Relaxed structures from a DFT study of these cases:
- cleavage on the (10-11) plane of Sc (P63/mmc)
- the (10-11) surface of Sc (P63/mmc); cut between atomic planes 2.10 Å apart

They can include metastable forms, forms that only their symmetry keeps from distorting, and reference structures, such as a clean host or a free molecule. Many lattices were held, and may come from another functional. Learned potentials proposed many of the starting structures, and made any amorphous part.

A slab (14 Sc atoms), relaxed in r2SCAN with the first 4 atoms held:
14
Lattice="3.3302 0 0 1.6651 5.9335 0 0 0 29.7" pbc="T T F"
Sc 3.33 0.339 13.391
Sc 3.33 3.54 13.811
Sc 1.665 1.741 15.912
Sc 1.665 4.942 16.332
Sc 1.665 0.225 6.634
Sc 1.665 3.507 8.259
Sc 3.33 0.705 9.019
Sc 3.33 4.794 10.893
Sc 1.665 2.183 11.29
Sc 3.33 3.098 18.433
Sc 1.665 0.487 18.83
Sc 1.665 4.576 20.704
Sc 3.33 1.775 21.464
Sc 3.33 5.056 23.089

A slab (14 Sc atoms), relaxed in r2SCAN with the first 2 atoms held:
14
Lattice="3.3302 0 0 1.6651 5.9335 0 0 0 28" pbc="T T F"
Sc 1.665 1.741 13.811
Sc 1.665 4.942 14.231
Sc 1.659 3.461 6.4
Sc 3.322 0.763 6.794
Sc 3.326 4.889 8.752
Sc 1.659 2.145 9.197
Sc 3.327 0.321 11.293
Sc 3.328 3.544 11.738
Sc 3.337 3.135 16.304
Sc 1.677 0.421 16.752
Sc 1.675 4.525 18.848
Sc 3.345 1.782 19.292
Sc 3.338 5.908 21.251
Sc 1.679 3.209 21.649
